Simulation summary

BaZn2Ti2O7 in Imm2
functional: r2SCAN meta-GGA
m_e* (DOS): 8.1 m_e
electron effective density of states (Nc) at 300 K: 5.7e+20 cm⁻³
energy separation between the two lowest conduction bands: 0.66 eV
effective mass of a hole (m*_h): 3.9 m_e
valence band DOS mass: 8.7 m_e
N_v at 300 K: 6.4e+20 cm⁻³

MgPdAs in P4/nmm
functional: r2SCAN meta-GGA
ω_p: 4.36 eV
root-mean-square Fermi velocity: 5.29 ×10⁵ m/s
ρλ: 14.1 ×10⁻¹⁶ Ω m²
lowest Drude plasma frequency: 4.24 eV
maximum plasma frequency: 4.58 eV
ρ × λ (best axis): 13.2 ×10⁻¹⁶ Ω m²

KAgSc2Br8 in P2/m
functional: r2SCAN + SOC
spin splitting ΔE_VB: 0.00 meV
valence-band linear Rashba/Dresselhaus spin-splitting coefficient: 0.00 eV Å
conduction-band spin splitting: 0.00 meV
spin-splitting strength α in the conduction band: 0.00 eV Å

CsMgInF6 in Imma
functional: r2SCAN meta-GGA
number of electrons in occupied 5p states per Cs atom: 6.0
cesium 5p band centre (filled states only, valence band top at zero): -4.82 eV
number of electrons in occupied 5s states per In atom: 0.4
indium 5s band centre (filled states only, valence band top at zero): -4.55 eV
number of electrons in occupied 5p states per In atom: 0.5
indium 5p band centre (filled states only, valence band top at zero): -2.90 eV

Ba4AuBi2As2 in C2/m
functional: r2SCAN+rVV10
ratio of absorption cross-section to particle volume for a small sphere suspended in water at wavelengths of 400 to 700 nm: 12 μm²/μm³
ratio of absorption cross-section to particle volume for a small sphere suspended in water at wavelengths of 700 to 1350 nm: 3.0 μm²/μm³

TaRhZn2 in P4mm
functional: r2SCAN meta-GGA
shear elastic modulus: 70.4 GPa
E: 184 GPa
Poisson's ratio σ: 0.31
ρ_calc: 11.7 g/cm^3
hydrostatic bulk modulus: 157 GPa
universal anisotropy: 1.0

ScNiIrSn in F-43m
functional: r2SCAN meta-GGA
g(E_F): 0.45 per eV per atom

Sr3Ga3Si2 in Cmcm
functional: r2SCAN meta-GGA
⟨V_Bader⟩(Sr): 20.7 Å3
⟨V_Bader⟩(Ga): 27.8 Å3
⟨V_Bader⟩(Si): 29.6 Å3

Sr2CaBiN in P4/mmm
functional: r2SCAN+rVV10
shear elastic modulus: 44.5 GPa
E: 104 GPa
Poisson's ratio σ: 0.17
ρ_calc: 5.50 g/cm^3
hydrostatic bulk modulus: 52.7 GPa
universal anisotropy: 0.07

Nb2RuIr5 in Pbam
functional: r2SCAN meta-GGA
V/N: 14.8 Å³ per atom

La2Cu2O5 in P-1
functional: r2SCAN meta-GGA
elastic stiffness constant C11: 270 GPa
elastic stiffness constant C12: 108 GPa
elastic stiffness constant C13: 102 GPa
elastic stiffness constant C22: 210 GPa
elastic stiffness constant C23: 92.3 GPa
elastic stiffness constant C33: 242 GPa

La2AgIn7 in P4mm
functional: r2SCAN meta-GGA
ε_2 at 3 eV excluding the intraband (Drude) term: 16
ε_2 at 5 eV excluding the intraband (Drude) term: 4.5